Computed values

When Cu8SeO3 [F-43m] is calculated with r2SCAN+D4 (remark: doubtful: the cell and its end members may not have kept one structure), the E_mix (ref. Cu2O and Cu2Se, both Pn-3m) is 103.8 meV/atom.